DFT results

crystal, space group, functional, gap slope with pressure [meV/GPa], theoretical gap slope with log volume [eV], theoretical least direct gap slope with log volume [eV], log moment slope with log volume, hydrostatic bulk modulus [GPa]
MgNiFe4O8, R3m, r2SCAN+U, -9.0, 1.66, -0.41, 0.08, 183